Simulation summary

[GGA-PBE] TiMo2WSe8 in P-6m2, no. 187, neutral selenium vacancy (VSe) (site 4 of 4), 36-atom cell, from the pure elements (remark: doubtful: it includes the strain energy of another functional's geometry): E_form = 2.84 eV
[GGA-PBE] GaP in R-3m, neutral P vacancy, 28-atom cell, Ga-rich: E_form = 1.89 eV